Calculations on Y8P3Se4S in R-3m with r2SCAN yield a volume of 23 Å³/atom.

Calculations on the lithium manganese iron oxide Li4MnFeO6 in C2 with r2SCAN+U yield a mean Bader charge (Li) of 0.90 e, a mean Bader charge (Mn) of 1.98 e, a mean Bader charge (Fe) of 1.94 e and a mean Bader charge (O) of -1.25 e.

Calculations on AgY6Ge2S14 in P1 with r2SCAN shifted to the HSE06 gap yield a theoretical onset above band gap of 0.04 eV, an onset of direct absorption at 10 per μm of 0.93 eV, a direct absorption at 589 nm of 8.4 per μm and an efficiency of an ideal solar cell 0.5 μm thick by direct absorption of 21.7 %.

With r2SCAN, we obtain for Fe3Co3Ga2 intermetallic in Pmmm an interband ε2 (3 eV) of 14 and an interband ε2 (5 eV) of 6.9.

Calculations on BeHgPO4 in Pna2_1 with r2SCAN yield an electrons per atom (filled shells, Hg 5d) of 9.9, a band centre from the Fermi level (filled shells, Hg 5d) of -5.99 eV, an electrons per atom (filled shells, P 3p) of 1.1, a band centre from the Fermi level (filled shells, P 3p) of -6.52 eV, an electrons per atom (filled shells, O 2p) of 5.0 and a band centre from the Fermi level (filled shells, O 2p) of -4.16 eV.

With r2SCAN+U, we obtain for Ta2CrO5N in P1 a volume of 11 Å³/atom.

With r2SCAN+U, we obtain for KNiSe2O8 in P-1 an elastic constant (C45) of 0.2 GPa, an elastic constant (C46) of 1.9 GPa and an elastic constant (C56) of 4.0 GPa.

Calculations on the silver technetium chloride Ag2TcCl6 in R-3 with HSE06 yield a theoretical least direct gap of 2.69 eV.

Calculations on CdAg2GeTe3Se in Cm with r2SCAN+rVV10 yield an electrons per atom (filled shells, Ag 4d) of 9.9, a band centre from the valence band top (filled shells, Ag 4d) of -3.97 eV, an electrons per atom (filled shells, Cd 4d) of 10, a band centre from the valence band top (filled shells, Cd 4d) of -8.88 eV, an electrons per atom (filled shells, Ge 4s) of 1.4 and a band centre from the valence band top (filled shells, Ge 4s) of -9.68 eV.

Calculations on La3Pt2Sn4 intermetallic in C2/m with r2SCAN yield a plasma frequency of 2.50 eV, a rms Fermi velocity of 3.88 ×10⁵ m/s, a resistivity times mean free path of 32.0 ×10⁻¹⁶ Ω m², a lowest plasma frequency of 2.07 eV, a highest plasma frequency of 3.10 eV and a resistivity times mean free path along best axis of 21.3 ×10⁻¹⁶ Ω m².

With HSE06, we obtain for Ca2WMoO6 in C2/m a theoretical band gap of 0.5 eV.

With r2SCAN, we obtain for the manganese zirconium sulfide MnZr4S8 in R-3m an electrons per atom (filled shells, Mn 3d) of 5.3, a band centre from the Fermi level (filled shells, Mn 3d) of -3.71 eV, an electrons per atom (filled shells, Zr 4d) of 2.7, an electrons per atom (filled shells, S 3p) of 4.6 and a band centre from the Fermi level (filled shells, S 3p) of -4.03 eV.